First-principles data

r2SCAN gives AlCuNiSr (R3m) a phonon-limited basal-plane resistivity at room temperature of 8.709 μΩ-cm, a phonon-limited resistivity along the c axis at room temperature of 45.08 μΩ-cm, an electron-phonon coupling strength λ of 0.343 and an electron mean free path at room temperature of 10.37 nm.
r2SCAN+SOC predicts that Sn3Si4C3 (R3m) has an atomic volume of 17.9 Å3/atom.
WC gives CaAuInGa (C2/m) an average DOS within approximately ±0.2 eV of the Fermi level of 0.314 states/eV per atom.
SevenNet-0 (machine-learned potential) predicts that VAlGaInAs4 (Pm) (uniaxially strained by +1.6% along [100]) has a wavenumber of the lowest-lying optical phonon at the Brillouin zone centre (negative if imaginary) of 43.29 1/cm.